Simulation summary

Calculations on Gd-doped, O-deficient tetragonal HfO₂ (P42/nmc) with Gd on 6.25% of cation sites and compensating vacancies on 1.56% of O sites (unstressed, disorder represented by a single Hf₃₀Gd₂O₆₃ quasirandom cell) with DFT-LDA (remark: not checked against measurements) yield a shortest pseudocubic lattice parameter of 5.024 Å, an intermediate pseudo-cubic cell parameter of 5.038 Å and a pseudocubic long-axis length of 5.085 Å.